Calculated properties

[LAK on r2SCAN geometries] amorphous InGaZnO4 of low density (4.75 g/cm³), O atom (bonded to 1 In and 2 Ga; 2.88 Å from the defect) at an O vacancy holding one H (charge -1; as H on metal; the missing O was bonded to 2 Ga and 1 Zn; nearest metals Zn at 1.7 Å, Ga at 1.7 Å, Ga at 2.9 Å, Ga at 3.5 Å and In at 3.8 Å) (remark: such values missed their lab check; a learned potential made the glass; metals trap two of the electrons, and in HSE06 such forms are almost never as stable as charge +1): ¹⁷O quadrupole coupling constant (C_Q) = 5.26 MHz
[r2SCAN+rVV10] α-cristobalite SiO2(101) surface with 4.9 single silanol groups per nm², C atom (in C4H9AlO; bonded to 3 H and Al) of the adsorbed product of the step O-AlMe(OiPr)* + H → O-AlMe(OCMe2)* + H2 (earlier: AlMe2(OiPr) monomer binds at O-H and loses Me as CH4), adsorbate coverage of 0.61 per nm² (remark: the product may have lower forms): carbon–hydrogen bond length = 1.09 Å, carbon–aluminum bond length = 1.94 Å, vertical position with respect to the top non-H surface atom prior to adsorption = 2.3 Å
[HSE] monoclinic hafnium oxide, point defect B_Hf: dNN(B–O) at q = +3 = 1.39 Å, distance of the B atom from the lattice site, charge +3 = 1.26 Å, dNN(B–O) at q = -1 = 1.37 Å, distance of the B atom from the lattice site, charge -1 = 1.27 Å